| Formula | System | Theory | Remark | Log10 of the net rate per site in s⁻¹, ignoring competing reactions (250 °C) | Log10 of the net rate per site in s⁻¹, ignoring competing reactions (400 °C) | Log10 of the net rate per site in s⁻¹, ignoring competing reactions (550 °C) |
|---|---|---|---|---|---|---|
| amorphous SiO₂ surface bearing 4.1 OH groups per nm² | reaction [C4H10O2Si]H* + MoO2Cl2 → [C4H10O2Si]MoO2Cl* + HCl at a full inhibitor layer of butyltrihydroxysilane (bound by Si(nBu)(OH)3 + H* → SiC4H11O2* + H2O; 2.8 per nm²), less one molecule per cell,, 1.45 nm² supercell, gas pressure 10 Pa | transition-state theory on HSE06-D3(BJ)//r2SCAN+rVV10 | not checked against measurements; an unconfirmed saddle; one patch of a glass that a learned potential made; the separated products may be too high; the slab has a lower form; with estimated vibrations | 2.2 | 1.4 | 0.9 |